Calculated properties

compound  space group  system  theory  remark  result
h-BN  -  V_B-Hᵢ pair, at the measured lattice, charge -1, spin 1/2, about C2v symmetry  r2SCAN on HSE06 geometries  -  total spin population on the B atoms 0.01 electrons; total spin population on the H atoms 0.02 electrons; total spin population on the N atoms 0.96 electrons
bixbyite In₂O₃  Ia3̄  Na_In, charge -1, spin 1/2, on the In site with 6 O at a mean 2.18 Å, about C1 symmetry  DD-PBE0 on HSE06 geometries  this charge is never the stable one  total spin population on the In atoms -0.02 electrons; total spin population on the Na atoms 0.00 electrons; total spin population on the O atoms 1.02 electrons
ionizing collision of an electron with a free CF₃SH molecule producing CF₂SH + F⁺ + 2e  -  parent molecule: trifluoromethanethiol  PBE0-D3(BJ)//ωB97X-D3(BJ)  not checked against measurements  0 K thermochemical threshold energy 22.44 eV
the reaction HCOOH* → HCOO* + H* on Rh(111) precovered with 9.9 CO per nm²  -  1.01 nm² cell  optB88-vdW//rev-vdW-DF2  the same calculation in rev-vdW-DF2 missed its lab check on clean surfaces' barriers; the barrier may be too high, as the path starts above the reactants' lowest state; the clean surface's value is doubtful  difference in gas-referenced transition-state energy between the covered and clean surfaces (covered − clean) 0.36 eV
gas-phase ion-pair formation e⁻ + GaMe(tBu) → GaMe⁺ + tBu⁻ + e⁻  -  -  B2GP-PLYP-D3(BJ)//ωB97X-D3(BJ)  not checked against measurements  0 K thermochemical threshold energy 8.90 eV
amorphous InGaZnO₄ generated with a cooling rate of 270 K/ps  -  O atom (bonded to 2 In and 1 Zn at 1.89 to 2.05 Å), defect-free, quenched sample 2  r2SCAN meta-GGA  such values missed their lab check; a learned potential made the glass  C_Q(¹⁷O) 5.65 MHz; electric-field-gradient (EFG) asymmetry η 0.60
Ta  Im-3m  Ge on Ta's site  r2SCAN meta-GGA  the same calculation in PBEsol missed its lab check  principal value of the isotropic elastic dipole tensor, P (positive = expansive) -3.8 eV
ScF₃(100) (6-fold coordinated site)  -  reaction Sc* + 3 F* + Hacac(g) → Sc vacancy + ScF2(acac)(g) + HF(g) at a top Sc atom (originally bonded to 6 F), 1.62 nm² cell  r2SCAN+rVV10  this method missed its lab check on which materials etch; includes a rearrangement of the surface; the vacancy's form may be peculiar to r2SCAN+rVV10  overall energy of reaction per atom etched 3.66 eV
Ge–H oxidation reaction between the germanium model cluster GeH(GeH₃)(OH)-H and H₂O₂ in water  -  3 further explicit waters, etchant at 1 mol/L, one-step oxidation  r2SCAN-D4/SMD//B3LYP-D4  this method missed its lab check  relative Gibbs energy of the pre-reactive complex (25 °C, separated reactants as zero) 17.1 kJ/mol; G_TS − ΣG(isolated reactants) (25 °C, Ge-O and H-O formed, Ge-H and O-O cleaved, 4 H transferred) 81.7 kJ/mol; Gibbs free energy change from the separated reactants to the product complex at 25 °C -366.7 kJ/mol
adsorbate-free W(110) against non-crystalline Si₃N₄ with 4.3 NH₂ and 4.3 NH per square nanometre  -  initial uptake of tetrakis(ethylmethylamido)hafnium after the inhibitor 3-hexyne (100 Pa; a layer with a one-molecule gap in each cell wherever it stays), precursor at 10 Pa  transition-state theory on rev-vdW-DF2//r2SCAN+rVV10 (no better than guessing on published processes)  this method missed its lab check on sticking probabilities; first steps on ideal surfaces, not a film's selectivity; one patch of a glass that a learned potential made; the slab has a lower form; this approach missed its lab check on selectivity; uptake on W(110) is rough  log10[uptake rate on W(110) / uptake rate on Si₃N₄] at 150 °C -7.2; log10[uptake rate on W(110) / uptake rate on Si₃N₄] at 250 °C -6.2; log10[uptake rate on W(110) / uptake rate on Si₃N₄] at 350 °C -5.6
amorphous SiO₂ with a surface OH density of 4.1 nm⁻²  -  Mo atom (bonded to O and 4 Cl, and to O of the surface) of intact adsorbed MoOCl4, coverage 0.69 per nm²  r2SCAN on r2SCAN+rVV10 geometries  one small patch, and a learned potential made the glass; the surface is metastable, as it has a lower form; less sure, as electrons probably drifted into a level that the hole pulls down  QTAIM charge of Mo in the presence of the core hole, including the hole's charge 2.08 e; adsorbate Bader electron gain in the core-hole state (overstates charge transfer) 0.13
sphalerite-type Al₀.₆₇Sc₀.₃₃N with Y occupying 12.5% of the cation sublattice  -  stress-free, one quasi-random Al26Sc16Y6N48 cell  r2SCAN+rVV10  -  mean Bader charge on Al atoms 2.48 e; mean Bader charge on Sc atoms 1.86 e; mean Bader charge on Y atoms 1.94 e; mean Bader charge on N atoms -2.20 e